pyrite-type zinc disulfide | r2SCAN meta-GGA | modulus of rigidity 41 GPa | elastic modulus 105 GPa